DFT results

Within DFT (LDA), a nanosheet of hexagonal BiC2V [P6_3mc, hexagonal] (1L) (remark: doubtful) is found to have an ionisation energy of 6.29 eV.
Within PBE0@PBE, a sheet of InGaSe2 [R3m] (3 layers) (remark: doubtful) is found to have an ionisation energy of 6.29 eV.
the (11-20) rhombohedral ordered AlP0.5Sb0.5 surface [R3m, rhombohedral] (t_film = 8.3 Å) was studied in HSE06@PBE, where its ionisation energy equals 5.43 eV.
the (110) chalcopyrite silver gallium disulfide surface (t_film = 8.2 Å) was studied in SCAN, where its ionisation energy equals 6.22 eV.